Calculated properties

We ran r2SCAN+U on MnVO₄ (#15) and found that its density is 3.86 g cm⁻³ and its formation energy ΔE_cp relative to the most competing phases is 0 meV/atom.
When Ca₂PdAu (#123) is calculated with r2SCAN, the density is 7.06 g cm⁻³, the formation energy ΔE_cp relative to the most competing phases is 37 meV/atom, the atomization energy per atom is 3.67 eV per atom and the electronic density of states at the Fermi level N(E_F) is 0.41 per eV per atom.